Calculated properties

compound & symmetry & system & method & remark & result \\
\hline
orthorhombic SrPbHfTiO$_6$ & Pmmm & - & LDA & - & hole mass (harmonic mean over directions) 0.485 m_e \\
monoclinic Ag$_2$BiO$_3$ & Pc & - & PBEsol & doubtful: it relaxed to a cell whose proportions differ from the given one's by over 8% & hole mass (harmonic mean over directions) 1.301 m_e \\
orthorhombic RbLiTa$_2$O$_6$ & Pmm2 & - & PBEsol & doubtful & hole mass (harmonic mean over directions) 1.713 m_e \\
thortveitite-type cadmium pyroarsenate & - & - & PBEsol & - & hole mass (harmonic mean over directions) 1.606 m_e \\
β-germanium nitride & - & +2% biaxial strain in the (0001) plane & BLYP & doubtful & hole mass (harmonic mean over directions) 3.334 m_e \\
hexagonal AlGa$_5$N$_6$ & P$\bar{6}$m2 & - & PBE+D3(BJ) & - & hole mass (harmonic mean over directions) 1.706 m_e \\
lead(II) oxide & - & 2D slab, -1.2% uniaxial strain in its plane, at right angles to a shortest lattice vector & PBE & - & hole mass (harmonic mean over directions) 1.742 m_e; energy relative to the unstrained cell 0.362 meV/atom; uniaxial stress, positive in tension -0.154 N/m \\
orthorhombic KScZr$_2$O$_6$ & Amm2 & - & r²SCAN & - & hole mass (harmonic mean over directions) 1.805 m_e \\
monoclinic ordered Ge$_{0.1875}$Si$_{0.8125}$ & Cm & +0.8% biaxial strain in the (001) plane & GLLB-SC & - & hole mass (harmonic mean over directions) 0.212 m_e \\
tetragonal Pb$_3$Tl$_2$O$_5$F$_2$ & I4/mmm & on the lattice of Pb3In2O5F2 & r²SCAN & - & hole mass (harmonic mean over directions) 0.653 m_e \\
cubic strontium fluoride & - & -1.6% biaxial strain in the (110) plane & PBE+D3(BJ) & - & hole mass (harmonic mean over directions) 2.086 m_e; energy relative to the unstrained cell 3.386 meV/atom; mean in-plane stress, positive in tension -2.150 GPa \\
Ga$_{4}$S$_{2}$SeTe & - & sheet, ε$_{biax}$ = +4% in plane & LDA & doubtful & hole mass (harmonic mean over directions) 1.466 m_e \\
cubic Rb$_2$AgSbCl$_6$ & Fm$\bar{3}$m & - & PBEsol & - & hole mass (harmonic mean over directions) 0.348 m_e \\
orthorhombic MgZn$_5$O$_6$ & C222 & -3% uniaxial strain along [001] & r2SCAN+rVV10 & - & hole mass (harmonic mean over directions) 0.640 m_e \\
rock-salt NaCl & Fm-3m & - & PBEsol & - & hole mass (harmonic mean over directions) 1.241 m_e \\
tetragonal ordered Sn$_{0.25}$Ge$_{0.75}$Se$_2$ & P$\bar{4}$ & - & LDA & doubtful: it relaxed to a cell whose proportions differ from the given one's by over 8% & hole mass (harmonic mean over directions) 0.264 m_e \\
tetragonal K$_2$TaNbO$_6$ & P4/mmm & - & AM05 & doubtful & hole mass (harmonic mean over directions) 1.471 m_e \\
TlCu7O4 & C2/m & - & PBE+D4 & - & hole mass (harmonic mean over directions) 0.403 m_e \\
monoclinic zirconium disulfide & P2$_1$/c & +2.4% biaxial strain in the (001) plane & PBEsol & - & hole mass (harmonic mean over directions) 0.445 m_e; energy relative to the unstrained cell 9.768 meV/atom; mean in-plane stress, positive in tension 3.358 GPa \\
calcite-type zinc carbonate & - & - & r²SCAN & - & hole mass (harmonic mean over directions) 1.661 m_e \\
orthorhombic Ge$_2$ZrTiO$_6$ & Pmm2 & - & mBJ & - & hole mass (harmonic mean over directions) 0.930 m_e \\
tetragonal BaSnO$_2$ & P4mm & on the lattice of PbSnO2 & PBE & - & hole mass (harmonic mean over directions) 0.959 m_e \\
orthorhombic KLaHf$_2$O$_6$ & Amm2 & - & PBEsol & - & hole mass (harmonic mean over directions) 1.354 m_e \\
orthorhombic manganese silicon nitride & Pna2$_1$ & +1% biaxial strain in the (010) plane & PBEsol & - & hole mass (harmonic mean over directions) 1.243 m_e; largest spin moment on one atom 3.927 μB; energy relative to the unstrained cell 2.197 meV/atom; mean in-plane stress, positive in tension 3.464 GPa \\